* monoclinic Hg2Zn2S3Se (Cm): r²SCAN bulk modulus B0 64 GPa
* Sc4AlN3 (P63/mmc): PBEsol bulk modulus B0 145 GPa
* trigonal AuSnBi (P3m1): PBEsol bulk modulus B0 57 GPa
* Sc3Zn4Al2 (C2/m): PET-OMAD-S (machine-learned potential) bulk modulus B0 81 GPa